PBEsol gives B1 cesium fluoride (+3% biaxial strain in the (001) plane) a ρ_calc of 4.566 g/cm3, a mean NN distance of 2.933 angstrom, a distance from fluorine to the closest atom in its first coordination shell of 2.933 angstrom, a maximum first-shell F–neighbour separation r_max of 3.069 angstrom and a lattice strain Δd/d0 of the (001) planes of -1.549 %. In experiments on unstrained CsF (Fm-3m), the density is 4.64 g/cm³ (single crystal). PBEsol predicts that AuBiP2O7 in C2 has a ρ_calc of 6.225 g/cm3, a mean NN distance of 1.659 angstrom, a lattice parameter a of 6.932 angstrom, a cell length b of 8.628 angstrom, a cell parameter along the c axis of 5.278 angstrom and a lattice parameter β (conventional cell) of 101.4 degrees. r2SCAN gives PbHf3C2Ge2 in Cmm2 a ρ_calc of 8.695 g/cm3, a mean NN distance of 2.284 angstrom, a lattice parameter a of 6.790 angstrom, a cell length b of 8.642 angstrom, a cell parameter along the c axis of 5.936 angstrom and a mean Hf-site bond distance (CN = 2) of 2.091 angstrom. PBEsol predicts that BaZrPb2S7 in Imma has a ρ_calc of 5.168 g/cm3, a mean NN distance of 2.661 angstrom, a lattice parameter a of 9.181 angstrom, a cell length b of 9.235 angstrom, a cell parameter along the c axis of 13.15 angstrom and an average first-shell bond length around the S site of 2.666 angstrom. LDA predicts that Ag2Se in Pn-3m has a ρ_calc of 5.822 g/cm3, a mean NN distance of 2.390 angstrom, a lattice parameter a of 5.519 angstrom and a mean Ag-site bond distance (CN = 2) of 2.390 angstrom. In experiments on Ag2Se (P212121), the density is 8.216 g/cm³ (288 K). PBEsol predicts that NbSi3C4 in P3m1 has a ρ_calc of 4.162 g/cm3, a mean NN distance of 1.927 angstrom, a lattice parameter a of 3.132 angstrom, a cell parameter along the c axis of 21.15 angstrom and a mean Nb-site bond distance (CN = 4) of 2.055 angstrom. PBE+D3(BJ) gives WTiSe2Te2 in P3m1 a ρ_calc of 7.938 g/cm3, a mean NN distance of 2.607 angstrom, a lattice parameter a of 3.446 angstrom, a cell parameter along the c axis of 13.12 angstrom and a mean Ti-site bond distance (CN = 6) of 2.647 angstrom. LDA gives samarium(III) sulfide in Pnma a ρ_calc of 6.272 g/cm3, a mean NN distance of 2.751 angstrom, a lattice parameter a of 10.57 angstrom, a cell length b of 3.904 angstrom, a cell parameter along the c axis of 10.19 angstrom and an average first-shell bond length around the S site of 2.886 angstrom. In the lab, it shows a density of 5.87 g/cm³ (type A). PBEsol predicts that Ag2NiSn in F-43m (-1.5% uniaxial strain along [001]) has a ρ_calc of 10.17 g/cm3, a mean NN distance of 2.752 angstrom, a distance from tin to the closest atom in its first coordination shell of 2.752 angstrom, a maximum first-shell Sn–neighbour separation r_max of 2.752 angstrom and an avg. transverse strain εT of 0.730 %. PBE predicts that MnRuSn4 in I422 has a ρ_calc of 8.682 g/cm3, a mean NN distance of 2.808 angstrom, a lattice parameter a of 6.633 angstrom, a cell parameter along the c axis of 5.484 angstrom and a mean Ru-site bond distance (CN = 10) of 2.821 angstrom. PBEsol predicts that Mo2PtNi in Pmmm has a ρ_calc of 13.32 g/cm3, a mean NN distance of 2.565 angstrom, a lattice parameter a of 2.658 angstrom, a cell length b of 3.956 angstrom, a cell parameter along the c axis of 5.285 angstrom and a mean Mo-site bond distance (CN = 12) of 2.701 angstrom. PBEsol gives Co4NiIrCu2 in P2/m a ρ_calc of 11.33 g/cm3, a mean NN distance of 2.480 angstrom, a lattice parameter a of 4.321 angstrom, a cell length b of 2.533 angstrom, a cell parameter along the c axis of 8.356 angstrom and a lattice parameter β (conventional cell) of 100.6 degrees. PBE predicts that MoRu in Pm-3m has a ρ_calc of 10.86 g/cm3, a mean NN distance of 2.695 angstrom, a lattice parameter a of 3.112 angstrom and a min. NN distance for Ru of 2.695 angstrom. PBEsol predicts that Ag3Mg5 in Amm2 has a ρ_calc of 4.891 g/cm3, a mean NN distance of 2.816 angstrom, a lattice parameter a of 3.480 angstrom, a cell length b of 6.655 angstrom, a cell parameter along the c axis of 13.05 angstrom and a mean Mg-site bond distance (CN = 12) of 3.063 angstrom. LDA predicts that BaFe2Te3 in Cmcm has a ρ_calc of 6.708 g/cm3, a mean NN distance of 2.643 angstrom, a lattice parameter a of 9.416 angstrom, a cell length b of 12.30 angstrom, a cell parameter along the c axis of 5.404 angstrom and an average first-shell bond length around the Te site of 2.523 angstrom. PBE gives BeY3PS4 in P-43m (-1.5% biaxial strain in the (001) plane) a ρ_calc of 3.613 g/cm3, a mean NN distance of 2.370 angstrom, a distance from sulfur to the closest atom in its first coordination shell of 2.049 angstrom, a maximum first-shell S–neighbour separation r_max of 2.049 angstrom and a lattice strain Δd/d0 of the (001) planes of 1.750 %. PBEsol gives Hf3SiO8 in P2/m a ρ_calc of 8.530 g/cm3, a lattice parameter a of 4.641 angstrom, a cell length b of 3.104 angstrom and a lattice parameter β (conventional cell) of 91.38 degrees. PBEsol predicts that ordered K0.5Li0.5Se in P6_3/mmc has a ρ_calc of 3.313 g/cm3, a mean NN distance of 2.781 angstrom, a lattice parameter a of 4.880 angstrom, a cell parameter along the c axis of 9.915 angstrom and an average first-shell bond length around the Se site of 2.484 angstrom. r2SCAN gives A15 V3Ge in Pm-3n (-3% biaxial strain in the (001) plane) a ρ_calc of 7.276 g/cm3, a mean NN distance of 2.364 angstrom, a distance from germanium to the closest atom in its first coordination shell of 2.589 angstrom, a maximum first-shell Ge–neighbour separation r_max of 2.675 angstrom and a lattice strain Δd/d0 of the (001) planes of 2.728 %. PBEsol predicts that strontium yttrium tantalate in Amm2 has a ρ_calc of 6.040 g/cm3, a mean NN distance of 2.083 angstrom, a lattice parameter a of 8.151 angstrom, a cell length b of 5.981 angstrom, a cell parameter along the c axis of 6.103 angstrom and a mean Y-site bond distance (CN = 6) of 2.180 angstrom. PBE predicts that In3P2Sb in I-4m2 has a ρ_calc of 4.956 g/cm3, a mean NN distance of 2.646 angstrom, a lattice parameter a of 4.376 angstrom, a cell parameter along the c axis of 18.48 angstrom and a mean P-site bond distance (CN = 4) of 2.614 angstrom. PBEsol predicts that Hf3Si3N8 in P-6 has a ρ_calc of 6.490 g/cm3, a mean NN distance of 1.826 angstrom, a lattice parameter a of 8.297 angstrom, a cell parameter along the c axis of 3.140 angstrom and a mean Hf-site bond distance (CN = 4) of 2.013 angstrom. PBEsol predicts that zinc-blende gallium(III) nitride in F-43m (+2.4% biaxial strain in the (001) plane) has a ρ_calc of 5.995 g/cm3, a mean NN distance of 1.961 angstrom, a distance from gallium to the closest atom in its first coordination shell of 1.961 angstrom, a maximum first-shell Ga–neighbour separation r_max of 1.961 angstrom and a lattice strain Δd/d0 of the (001) planes of -2.686 %. When unstrained GaN (zincblende, F-43m) is measured, the density is 6.095 g/cm³. PBE gives ordered CuBr0.5I0.5 in Pmc2_1 a ρ_calc of 5.313 g/cm3, a mean NN distance of 2.539 angstrom, a lattice parameter a of 4.204 angstrom, a cell length b of 7.216 angstrom, a cell parameter along the c axis of 6.880 angstrom and a mean Br-site bond distance (CN = 4) of 2.520 angstrom. PBE+D3(BJ) predicts that NbMoSe3Te in P3m1 has a ρ_calc of 7.133 g/cm3, a mean NN distance of 2.594 angstrom, a lattice parameter a of 3.399 angstrom, a cell parameter along the c axis of 25.74 angstrom and a mean Nb-site bond distance (CN = 6) of 2.632 angstrom. PBE gives tetranickel nitride in P-43m a ρ_calc of 7.678 g/cm3, a mean NN distance of 1.752 angstrom, a lattice parameter a of 3.775 angstrom and an average first-shell bond length around the Ni site of 1.752 angstrom. PBE gives ordered Zr0.5Ti0.5Se2 in P4/nbm a ρ_calc of 5.430 g/cm3, a mean NN distance of 2.541 angstrom, a lattice parameter a of 6.626 angstrom, a cell parameter along the c axis of 6.338 angstrom and an average first-shell bond length around the Se site of 2.483 angstrom. PBE gives Pb3SnTi2O9 in P4/mmm a ρ_calc of 8.327 g/cm3, a mean NN distance of 2.150 angstrom, a lattice parameter a of 4.032 angstrom, a cell parameter along the c axis of 12.02 angstrom and a mean Sn-site bond distance (CN = 6) of 2.046 angstrom. PBEsol predicts that ordered Si0.5Sn0.5 in P6_3/mmc has a ρ_calc of 4.548 g/cm3, a mean NN distance of 2.467 angstrom, a lattice parameter a of 4.236 angstrom, a cell parameter along the c axis of 13.80 angstrom and a mean Sn-site bond distance (CN = 4) of 2.653 angstrom. r2SCAN gives NaCaBO3 in C2/c a ρ_calc of 2.764 g/cm3, a mean NN distance of 1.728 angstrom, a lattice parameter a of 5.098 angstrom, a cell length b of 9.514 angstrom, a cell parameter along the c axis of 6.198 angstrom and a lattice parameter β (conventional cell) of 103.0 degrees. PBE gives TaBiV2O10 in Pm a ρ_calc of 5.506 g/cm3, a mean NN distance of 1.836 angstrom, a lattice parameter a of 3.999 angstrom, a cell length b of 3.835 angstrom, a cell parameter along the c axis of 12.82 angstrom and a lattice parameter β (conventional cell) of 90.22 degrees. PBE gives VMoN2 in R-3m (remark: doubtful) a ρ_calc of 7.670 g/cm3, a mean NN distance of 2.090 angstrom, a lattice parameter a of 2.941 angstrom, a cell parameter along the c axis of 15.17 angstrom and a mean V-site bond distance (CN = 6) of 2.063 angstrom.